compound & case & functional & remark & Arrhenius activation energy at 250 °C, relative to the adsorbed state [eV] & decadic logarithm of the rate coefficient in s⁻¹ for reaction out of the adsorbed state at 250 °C & log10 of the probability of reaction per gas-surface collision at 250 °C \\
\hline
methylated amorphous SiO2 (a model of SiOCH), with 2.8 Si-CH3 and 1.4 OH per nm², carrying the product of O-H* + Ru(C6H6)(chd) → O-Ru(C6H6)(chd·H)* & reaction Ru(C6H6)(chd·H)* + H2 → Ru(chd·H)(H2)* + C6H6 (with further changes of bonds), 1.45 nm² cell, gas at 10 Pa & transition-state theory on ωB97M-V//r²SCAN+rVV10 & not checked against measurements; a lower path may exist; one patch of a glass that a learned potential made; the slab may have a lower form & 1.16 & 1.0 & -11.9 \\